SrNiIn4 (Cmcm), neutral In vacancy, site 4a at 0 0 0, In-rich by DFT-r2SCAN -> ΔE_f 1.00 eV